Simulation summary

r2SCAN meta-GGA predicts that Ba4Cu3TiO9 (Pm-3n) has an elastic constant C11 of 211 GPa, an elastic constant C12 of 90.5 GPa and an elastic constant C44 of 65.0 GPa.
r2SCAN meta-GGA gives KAgPO4 (Pna2_1) an avg. Bader charge (K) of 0.88 e, an avg. Bader charge (Ag) of 1.01 e, an avg. Bader charge (P) of 3.83 e and an avg. Bader charge (O) of -1.43 e.
r2SCAN meta-GGA gives the 119Sn nuclear gamma resonance (NGR) spectrum of PdCuSn2 (P-3m1) an isomer shift (IS) at the Sn site relative to CaSnO3 or SnO2 of 2.00 mm/s, a nuclear quadrupole splitting of Sn of -0.41 mm/s, a main component Vzz of the EFG tensor at Sn of 5.00 ×10²¹ V/m² and a (Vxx − Vyy)/Vzz at the Sn site of 0.00.
r2SCAN meta-GGA predicts that SnTaV3O12 (R3c) has a main component Vzz of the EFG tensor at Sn of 0.62 ×10²¹ V/m², a (Vxx − Vyy)/Vzz at the Sn site of 0.00, a main component Vzz of the EFG tensor at Ta of 3.50 ×10²¹ V/m², a (Vxx − Vyy)/Vzz at the Ta site of 0.00, a Ta quadrupolar coupling magnitude of 268 MHz and a highest Ta NQR frequency of 57.5 MHz.
r2SCAN meta-GGA predicts that Ti8PdSn2 (C2/m) has a formation energy of -0.3 eV per atom.
r2SCAN meta-GGA gives Ca3PdN (Pmma) a formation energy of -0.7 eV per atom.
r2SCAN+rVV10 predicts that K3FeSe3 (P21/c) has a main component Vzz of the EFG tensor at Fe of 3.05 ×10²¹ V/m² and a (Vxx − Vyy)/Vzz at the Fe site of 0.41.
r2SCAN+rVV10 gives C7H6O3S (P2_1/c) an electron mass parallel to the b-axis of 3.8 m0 and a me* (4° from a*) of 19 m0.